DFT results

Within LAK on r²SCAN geometries, an O atom (bonded to 1 In, 1 Ga and 2 Zn at 1.88 to 2.57 Å) in InGaZnO₄ (amorphous, quench rate = 3 K/ps) (defect-free, melt-quenched sample 8) (remark: such values missed their lab check; a learned potential made the glass) is found to have a ¹⁷O quadrupole coupling constant (C_Q) of 3.58 MHz.
A surface Mo atom (bonded to 10 Mo, and to 2 C of the adsorbate; 0.1 Å above the adsorbate-free surface's top heavy atom; one of 2 alike) beside intact adsorbed benzene on bare (110)-oriented molybdenum surface (0.89 nm⁻² coverage) was studied in r²SCAN ΔSCF on r²SCAN+rVV10 geometries (remark: its lab check passed, but had no case like this), where its molybdenum 3d5/2 electron binding energy below the Fermi level after calibration against a single experimental peak equals 227.77 eV, its E_B(Mo 3d5/2) − E_B(substrate Mo 3d5/2) equals -0.13 eV, its Mo 3d5/2 core-level shift excluding final-state screening, relative to the same line of the substrate equals -0.03 eV and its final-state (screening) contribution to the Mo 3d5/2 binding energy shift from the substrate line equals -0.10 eV.
a 4-atom Cu cluster on bare monoclinic ZrO2(-111) (lowest form found, unreacted with the surface) was studied in HSE06+D3(BJ)//r²SCAN+rVV10 (remark: the same calculation in r2SCAN+rVV10 missed its lab check), where its per-atom dissociation energy of the supported cluster into isolated adatoms equals 1.03 eV, its per-atom atomization energy of the supported cluster, to free atoms and the bare surface equals 2.30 eV and its fragmentation energy into adsorbed clusters of 2 and 2 atoms equals 0.89 eV.
A surface Al atom (bonded to 5 O, and to O of the adsorbate; 2.0 Å below the adsorbate-free surface's top heavy atom) beside intact adsorbed butanal on amorphous Al₂O₃ surface at a coverage of 7.2 OH per nm² (0.90 nm⁻² coverage) was studied in r²SCAN ΔSCF on r²SCAN+rVV10 geometries (remark: one small patch, and a learned potential made the glass; the surface is metastable, as it has a lower form; its calibration, in a metal, may not carry over), where its Al 2p3/2 XPS peak position on a binding-energy scale zeroed at the adsorbate-free surface's vacuum level and calibrated with one measured line equals 79.84 eV.
Ge-site Ga substitution at the I3 (T2) fault lying in the (0001) plane of Ge (P6₃/mmc, no. 194) (defect charge of -1) was studied in HSE06 on r²SCAN geometries (VASP) (remark: not checked against measurements), where its ΔE_seg (site adjacent to the fault plane, nearest position, negative = segregation favored) equals -0.005 eV and its segregation energy at the lowest-energy site near the fault (negative = bound) equals -0.007 eV.
A C atom (in C6H10; bonded to 2 C, and to Si of the surface) of reacted 3-hexyne (inserted into a surface Si-N bond) on amorphous Si₃N₄ (NH₂: 4.3 nm⁻², NH: 4.3 nm⁻²) (0.86 nm⁻² coverage) was studied in r²SCAN ΔSCF on r²SCAN+rVV10 geometries (remark: its lab check passed, but had no case like this; one small patch, and a learned potential made the glass; the surface is metastable, as it has a lower form; other products may be lower), where its C 1s XPS peak position on a binding-energy scale zeroed at the adsorbate-free surface's vacuum level and calibrated with one measured line equals 286.96 eV.
A substitutional Ag impurity in Cu (Fm3̄m, no. 225) was studied in LAK + defect scattering theory, where its dρ_0/dc (c → 0) equals 0.110 μΩ cm per at.%.
Within LDA, wurtzite GaN with Mg on 8.33% of the cation sites and Zr on 8.33% of the cation sites ((0001) film at +2% biaxial strain, one quasi-random Ga40Mg4Zr4N48 cell) (remark: the same calculation in r2SCAN+rVV10 missed its lab check) is found to have an ε_∞,⊥ of 6.09 and an electronic dielectric constant along [0001] of 6.20.
Within RPBE//rev-vdW-DF2, HCl_ad on the NiSi(111) facet terminated by both Ni and Si and already bearing O adatoms at an areal density of 10.4 nm⁻² (A = 1.16 nm²) (remark: the same calculation in rev-vdW-DF2 missed its lab check on clean surfaces; the surface itself rearranges; the layer rearranges into a lower form than its reference; the layer has a lower arrangement that the search missed; the search may have missed a lower arrangement of the layer; may include a further rebuilding of the surface; it binds differently on the clean surface) is found to have a weakening of adsorption relative to the clean surface (positive if weaker) of 0.21 eV.
Interstitial N in Al (Fm3̄m, no. 225) (energetically preferred site, N with 4 neighboring Al, referenced to N₂ gas) was studied in RPBE on rescaled r²SCAN geometries (remark: the same calculation in r2SCAN missed its lab check on heats of solution), where its solution energy E_sol excluding zero-point energy equals -0.35 eV and its E_sol incl. r2SCAN ZPE equals -0.32 eV.
Within r²SCAN + Boltzmann transport with a constant relaxation time, LaIr₃Ge₂ (P6/mmm, no. 191) (structure optimized with r2SCAN) (remark: this method missed its lab check on Hall coefficients for a constant mean free path; so anisotropic that a polycrystal's value can lie far from the mean) is found to have an initial slope dρ_H/dB of the ordinary Hall resistivity for B ∥ a at 295 K (negative if electron-like) of 1.33 ×10⁻¹⁰ m³/C, an initial slope dρ_H/dB of the ordinary Hall resistivity at 295 K for B ∥ c (negative if electron-like) of -11.6 ×10⁻¹⁰ m³/C and a directionally averaged low-field Hall coefficient R_0 at T = 295 K of -2.98 ×10⁻¹⁰ m³/C.
Within HSE06 on r²SCAN+rVV10 geometries, rock-salt GaN doped with 25 at.% Er (cation basis) (zero stress, one Ga₃₆Er₁₂N₄₈ special quasirandom structure (SQS)) (remark: this method missed its lab check; 4f levels left out) is found to have a theoretical E_gap (counting any defect levels) of 2.75 eV.